- triclinic Na3LiWO5 (space group P-1), neutral W-on-Na antisite (site 2 of 3), 40-atom cell, from the pure elements: HSE06 hybrid DFT formation energy E_f 5.25 eV
- γ-TeO2 (space group P212121), (100) surface, 8.6 Å film: r2SCAN+D4 ionization potential (IP) 6.85 eV
- rhombohedral PdSnSe2 (space group R-3m): r2SCAN+SOC DOS within ~0.2 eV of EF 0.585 states/eV per atom, average Fermi velocity 6.744 10⁵ m/s
- rhombohedral K4CdBr6 (space group R-3c), neutral vacancy on the Br sublattice, 44-atom cell, from the pure elements: HSE06 hybrid DFT (remark: doubtful: it includes the strain energy of another functional's geometry) formation energy E_f 3.23 eV
- Sc2Cu3Ga (space group R-3m), Al substituting for Ga, 1 in 4: optB88-vdW DOS within ~0.4 eV of EF 0.855 states/eV per atom
- monoclinic Si5C (space group P2/m), neutral vacancy on the Si sublattice (site 5 of 5), 48-atom cell: r2SCAN meta-GGA DOS within ~0.4 eV of EF 0.114 states/eV per atom
- orthorhombic Pd3S (space group Cmcm), (100) facet, 7.3 Å film: DFT (PBEsol) computed bandgap energy 0.00 eV
- tetragonal ZrAu2 (space group I4/mmm), (100) facet, 3.5 Å film: DFT-LDA computed bandgap energy 0.00 eV
- orthorhombic Ta3W2N5 (space group Amm2), neutral vacancy on the W sublattice (site 2 of 2), 50-atom cell, from the pure elements: r2SCAN-L (remark: doubtful: it includes the strain energy of another functional's geometry) formation energy E_f -2.35 eV
- tetragonal TaRuRhGe (space group I-4m2): r2SCAN+D3(BJ) E_f -0.50 eV atom⁻¹
- Ca2Ni3AlSi4 (space group P-4m2), Tl substituting for Al, 1 in 4: DFT-LDA DOS within ~0.4 eV of EF 0.404 states/eV per atom
- rhombohedral SrLa2ZrO6 (space group R3), vanadium replacing Zr, 1 in 4: r2SCAN+D3(BJ)-ATM substitution energy 3.76 eV
- hexagonal V3GaC2 (space group P6_3/mmc), neutral vacancy on the Ga sublattice, 48-atom cell: BEEF-vdW DOS within ~0.4 eV of EF 0.586 states/eV per atom
- tetragonal MnPd9Au2 (space group P4/mmm): r2SCAN meta-GGA (remark: doubtful) spin polarization P close to the Fermi level -9.96 %
- tetragonal SrIr2Si2 (space group I4/mmm), (100) facet, 16.4 Å film: r2SCAN+SOC DOS within ~0.2 eV of EF 0.439 states/eV per atom
- trigonal ZrNbCGe (space group P-3m1): PET-OMat-S (machine-learned potential) incompressibility 168 GPa